Computed values

| compound | space group | method | result |
|---|---|---|---|
| CaGa3Al4 | P4/mmm | r2SCAN meta-GGA | colour CIELAB (L*) 83; colour CIELAB (a*) 5; colour CIELAB (b*) -7; colour CIELAB (C*) 8 |
| TlFe2Cl6 | C2 | r²SCAN+U+rVV10 | mean Bader charge (Tl) 0.80 e; mean Bader charge (Fe) 1.46 e; mean Bader charge (Cl) -0.62 e |